Calculated properties

## orthorhombic dipotassium peroxide (#71)
r²SCAN results
total magnetic moment per atom: 0.00 μB/atom

## monoclinic MoPbCa$_{2}$O$_{6}$ (#4)
r²SCAN results
total magnetic moment per atom: 0.00 μB/atom